DFT results

* amorphous Ga-Zn-O with Ga:Zn = 1:2, Ga atom (with a share of the trapped electrons; neighbours O at 1.86, 1.87 and 1.89 Å; nearest metal Ga at 2.62 Å; 1.69 Å from the defect) at an O vacancy (charge 0; the missing O was bonded to 3 Ga and 1 Zn; nearest metals Ga at 1.6 Å, Ga at 1.7 Å, Ga at 2.1 Å, Zn at 2.4 Å and Ga at 3.1 Å): HSE06 on r2SCAN geometries (remark: such values missed their lab check; a learned potential made the glass) quadrupole coupling C_Q of ⁷¹Ga 10.0 MHz, field-gradient asymmetry η 0.69
* Sc- and W-codoped o-Hf0.5Zr0.5O2 (Pca2₁), Sc at 12.5% and W at 6.25% of the cation sublattice, zero pressure, single Hf13Zr13Sc4W2O64 SQS realization, uniform (no nucleation or domain walls) switching via Pbcm with through-plane O displacement past the cations: r2SCAN+rVV10 mean travel of the anions relative to the cations 0.719 Å, effective charge of an anion over its travel -2.05 e
* monoclinic ZrO2 (P2_1/c), Ti_Zr-V_O complex, charge 0, spin 1, on the O site with 3 Zr at a mean 2.09 Å, about C1 symmetry, nucleus: Ti with 6 O at 2.04 to 2.28 Å, part of the defect and with the most spin: PBEsol on HSE06 geometries net spin on the atom (in its Voronoi cell) 1.152 electrons
* β-Ga2O3 (C2/m), C_O-V_O complex, at O sites with 3 Ga neighbors (average 1.91 Å) and 4 Ga neighbors (average 2.01 Å), spin moment 1 μB in the -1 charge state and 0 μB in the -2 charge state, with the -2 charge state in a metastable structure: HSE06 hybrid DFT (remark: one charge is never the lowest (negative U); such energies were too low in their lab check) vertical photoionization energy (electron release from charge -2) 1.41 eV
* SiH2F adsorbed on CoSi2(110) exposing both Co and Si atoms: rev-vdW-DF2 shortest bond from adsorbate Si to surface Co 2.28 Å, shortest bond from adsorbate Si to surface Si 2.34 Å, shortest bond from adsorbate H to surface Co 1.60 Å, F-Si bond length within the adsorbate 1.61 Å, longest Si-H bond length within the adsorbate 1.69 Å
* alpha-Al2O3 (R-3c), Si_Al center, overall spin moment 0 μB when the defect charge is +1, 1 μB when it is 0: HSE06 hybrid DFT (remark: one charge is never the lowest (negative U); such energies were too low in their lab check) vertical photoionization energy (electron release from charge 0) 3.35 eV, vertical emission energy if radiative (hole capture at charge 0) 4.76 eV
* MoS2 monolayer with S partially exchanged for F (2.9 × 10¹⁴ cm⁻²), recoil ejection of Mo from the surface, kick along the outward normal to Mo, 3 Mo-S and 3 Mo-F bonds to the surface, 1.51 Å below the highest atom, 1.40 nm² cell at 0 K: r2SCAN molecular dynamics (remark: not checked against measurements; may be off, as the trajectory didn't conserve energy well; it probably has to squeeze past another atom; from the kinematics of one elastic head-on hit from behind, so not a sputtering threshold) minimum He ion energy to give the threshold recoil 60.3 eV, minimum Ne ion energy to give the threshold recoil 16.1 eV, minimum Ar ion energy to give the threshold recoil 11.2 eV, minimum Kr ion energy to give the threshold recoil 9.31 eV, minimum Xe ion energy to give the threshold recoil 9.50 eV, minimum electron energy to give the threshold recoil 311 keV
* amorphous In-Zn-O with In:Zn = 1:2, O atom (bonded to 1 In and 3 Zn; 2.26 Å from the defect) at an O vacancy (charge +2; the missing O was bonded to 2 In and 2 Zn; nearest metals In at 2.4 Å, Zn at 2.5 Å, Zn at 2.7 Å, In at 2.8 Å and Zn at 2.9 Å): r2SCAN meta-GGA (remark: such values missed their lab check; a learned potential made the glass; includes a lasting rearrangement of the glass) quadrupole coupling C_Q of ¹⁷O -1.84 MHz, field-gradient asymmetry η 0.40
* aqueous etching of the Si-P bond in a SiH2(OH)-PH2 cluster modelling P-doped silicon by anionic NH2O⁻, plus 3 explicit H2O, etchant conc. 1 M, proceeding associatively: LC-ωPBE-D3(BJ)/SMD//B3LYP-D4 (remark: this method missed its lab check; the change with temperature is unreliable) log10 of the Eyring rate per bond in s⁻¹ (80 °C, 1 mol/L of etchant) 7.8
* low quartz (SiO2), Sn_Si-Cu_i complex, charge 0, spin 1/2, about C1 symmetry, nucleus: O with 1 Si at 1.59 Å and 1 Sn at 1.97 Å, 1.97 Å from the atom with the most spin: HSE06 hybrid DFT (remark: this charge is never the stable one) net p spin on the atom (in its PAW sphere) 0.112 electrons
* reactant complex of the gas-phase abstraction Rh(EtCp)(cod) + OH → Rh(cyclo[C(CHCH3)CHCHCHCH])(cod) + H2O, doublet; cod: 1,5-cyclooctadiene: r2SCAN-D4//ωB97X-D3(BJ) (remark: not checked against measurements) enthalpy at 298 K relative to the separated reactants -81.2 kJ/mol
* aqueous-phase Si–H scission by HF2⁻ in the Si(SiH3)3-H cluster model of Si, no further explicit waters, etchant at 1 mol/L, associative path: ωB97M-V/SMD//B3LYP-D4 (remark: this method missed its lab check; the change with temperature is unreliable; with so few waters the barrier may be far off) Gibbs energy barrier at 80 °C (largest rise from the reactants or any minimum reached first) 81.3 kJ/mol, log10 of the Eyring rate per bond in s⁻¹ (80 °C, 1 mol/L of etchant) 0.8